HSE06 + SOC gives electrons in KAuCl4 (space group P21/c) a thermoelectric power (TEP) at 600 K with doping of 1e+21 per cubic centimetre of -90 μV K⁻¹.
HSE06 + SOC predicts that electrons in HfGeTe (space group P4/nmm) has a thermoelectric power (TEP) at 600 K with doping of 1e+18 per cubic centimetre of 2 μV K⁻¹, a thermoelectric power (TEP) at 600 K with doping of 1e+19 per cubic centimetre of 2 μV K⁻¹, a thermoelectric power (TEP) at 600 K with doping of 1e+20 per cubic centimetre of 2 μV K⁻¹ and a thermoelectric power (TEP) at 600 K with doping of 1e+21 per cubic centimetre of 5 μV K⁻¹.
HSE06 + SOC predicts that holes in Ba$_{2}$O$_{5}$Sc$_{2}$ (space group P4/mmm) has a thermoelectric power (TEP) at 600 K with doping of 1e+18 per cubic centimetre of 698 μV K⁻¹, a thermoelectric power (TEP) at 600 K with doping of 1e+19 per cubic centimetre of 500 μV K⁻¹, a thermoelectric power (TEP) at 600 K with doping of 1e+20 per cubic centimetre of 305 μV K⁻¹ and a thermoelectric power (TEP) at 600 K with doping of 1e+21 per cubic centimetre of 141 μV K⁻¹.
r2SCAN + SOC predicts that holes in Ge$_{3}$Pt$_{2}$ (space group Pnma) (remark: The undoped crystal's own electrons and holes change the coefficient by 10 μV/K or more up to 10²¹ per cm³ at 300 K, up to 10²¹ at 600 K and up to 10²¹ at 900 K, and the second set's often at heavier doping and lower temperature too. Those values, of which some even have their sign reversed, hang on the overlap, and on giving electrons and holes the same relaxation time) has a thermoelectric power (TEP) at 600 K with doping of 1e+20 per cubic centimetre of -4 μV K⁻¹.
HSE06 + SOC predicts that holes in HfSe$_{6}$Zr$_{2}$ (space group P$\bar{3}$m1) has a thermoelectric power (TEP) at 600 K with doping of 1e+21 per cubic centimetre of 57 μV K⁻¹.
HSE06 + SOC gives conduction electrons in CaSr$_{2}$Te$_{3}$ (space group P$\bar{3}$m1) a thermoelectric power (TEP) at 600 K with doping of 1e+18 per cubic centimetre of -567 μV K⁻¹, a thermoelectric power (TEP) at 600 K with doping of 1e+19 per cubic centimetre of -370 μV K⁻¹, a thermoelectric power (TEP) at 600 K with doping of 1e+20 per cubic centimetre of -182 μV K⁻¹ and a thermoelectric power (TEP) at 600 K with doping of 1e+21 per cubic centimetre of -55 μV K⁻¹.
HSE06 + SOC predicts that conduction electrons in Ga$_{2}$S$_{2}$Te (space group I4$_{1}$md) has a thermoelectric power (TEP) at 600 K with doping of 1e+18 per cubic centimetre of -615 μV K⁻¹, a thermoelectric power (TEP) at 600 K with doping of 1e+19 per cubic centimetre of -418 μV K⁻¹, a thermoelectric power (TEP) at 600 K with doping of 1e+20 per cubic centimetre of -230 μV K⁻¹ and a thermoelectric power (TEP) at 600 K with doping of 1e+21 per cubic centimetre of -84 μV K⁻¹.
r2SCAN + SOC gives holes in LaP$_{5}$ (space group P2$_{1}$/m) (remark: The undoped crystal's own electrons and holes change the coefficient by 10 μV/K or more up to 10¹⁸ per cm³ at 300 K, up to 10¹⁹ at 600 K and up to 10²⁰ at 900 K, and the second set's often at heavier doping and lower temperature too. Those values, of which some even have their sign reversed, hang on the gap, and on giving electrons and holes the same relaxation time. r2SCAN usually makes a gap too narrow. HSE06 gives these bands a gap of 0.61 eV) a thermoelectric power (TEP) at 600 K with doping of 1e+18 per cubic centimetre of -4 μV K⁻¹.
HSE06 + SOC predicts that holes in Si (space group Ia-3) has a thermoelectric power (TEP) at 600 K with doping of 1e+18 per cubic centimetre of 7 μV K⁻¹, a thermoelectric power (TEP) at 600 K with doping of 1e+19 per cubic centimetre of 28 μV K⁻¹, a thermoelectric power (TEP) at 600 K with doping of 1e+20 per cubic centimetre of 130 μV K⁻¹ and a thermoelectric power (TEP) at 600 K with doping of 1e+21 per cubic centimetre of 53 μV K⁻¹.
HSE06 + SOC predicts that holes in antiperovskite OPbYb$_{3}$ has a thermoelectric power (TEP) at 600 K with doping of 1e+18 per cubic centimetre of -19 μV K⁻¹, a thermoelectric power (TEP) at 600 K with doping of 1e+19 per cubic centimetre of 52 μV K⁻¹, a thermoelectric power (TEP) at 600 K with doping of 1e+20 per cubic centimetre of 126 μV K⁻¹ and a thermoelectric power (TEP) at 600 K with doping of 1e+21 per cubic centimetre of 22 μV K⁻¹.
HSE06 + SOC predicts that holes in BiCoTi (space group F$\bar{4}$3m) has a thermoelectric power (TEP) at 600 K with doping of 1e+18 per cubic centimetre of 692 μV K⁻¹, a thermoelectric power (TEP) at 600 K with doping of 1e+19 per cubic centimetre of 494 μV K⁻¹, a thermoelectric power (TEP) at 600 K with doping of 1e+20 per cubic centimetre of 300 μV K⁻¹ and a thermoelectric power (TEP) at 600 K with doping of 1e+21 per cubic centimetre of 134 μV K⁻¹.
HSE06 + SOC gives holes in F$_{5}$N$_{2}$Sb (space group Immm) (remark: The holes are so heavy that they may hop rather than move in bands, which the calculation assumes) a thermoelectric power (TEP) at 600 K with doping of 1e+18 per cubic centimetre of 845 μV K⁻¹, a thermoelectric power (TEP) at 600 K with doping of 1e+19 per cubic centimetre of 647 μV K⁻¹, a thermoelectric power (TEP) at 600 K with doping of 1e+20 per cubic centimetre of 448 μV K⁻¹ and a thermoelectric power (TEP) at 600 K with doping of 1e+21 per cubic centimetre of 246 μV K⁻¹.
HSE06 + SOC predicts that holes in Cs3PtH5 (space group P4/mbm) has a thermoelectric power (TEP) at 600 K with doping of 1e+21 per cubic centimetre of 55 μV K⁻¹.
HSE06 + SOC predicts that holes in SiTeZr (space group P4/nmm) has a thermoelectric power (TEP) at 600 K with doping of 1e+21 per cubic centimetre of -5 μV K⁻¹.
r2SCAN + SOC predicts that holes in SZn (space group P3m1) has a thermoelectric power (TEP) at 600 K with doping of 1e+18 per cubic centimetre of 669 μV K⁻¹, a thermoelectric power (TEP) at 600 K with doping of 1e+19 per cubic centimetre of 472 μV K⁻¹ and a thermoelectric power (TEP) at 600 K with doping of 1e+20 per cubic centimetre of 279 μV K⁻¹.
r2SCAN + SOC predicts that holes in MgSe$_{5}$Zn$_{4}$ (space group P3m1) has a thermoelectric power (TEP) at 600 K with doping of 1e+18 per cubic centimetre of 571 μV K⁻¹, a thermoelectric power (TEP) at 600 K with doping of 1e+19 per cubic centimetre of 377 μV K⁻¹, a thermoelectric power (TEP) at 600 K with doping of 1e+20 per cubic centimetre of 204 μV K⁻¹ and a thermoelectric power (TEP) at 600 K with doping of 1e+21 per cubic centimetre of 83 μV K⁻¹.